Calculated properties

When orthorhombic FeZrSi (space group Pnma) is calculated with DFT-r2SCAN, the plasma frequency is 1.57 eV, the rms Fermi velocity is 2.53 ×10⁵ m/s, the resistivity times mean free path is 54.6 ×10⁻¹⁶ Ω m², the lowest plasma frequency is 1.46 eV, the highest plasma frequency is 1.70 eV and the resistivity times mean free path along best axis is 48.0 ×10⁻¹⁶ Ω m².
We ran DFT-r2SCAN on Y3Au2Ge4 (space group C2/m) and found that its permittivity at 633 nm (ε1) is 1.3 and its permittivity at 633 nm (ε2) is 20.